Simulation summary

second transition state in the aqueous cleavage of the In-O bond of In(OH)2(H2O)-OZn(OH)(H2O)2 (a cluster model of an oxide of In, Ga, Zn or Sn, such as IGZO or ITO) by HF with H3O⁺, 3 further explicit waters, etchant at 1 mol/L, its parts already together, a path on which the metal first binds the new group; at this point: In-O breaks and H transfer; B3LYP-D4/C-PCM; In(central)–O(leaving) bond length: 2.543 Å; absolute value of the imaginary frequency: 980 cm^-1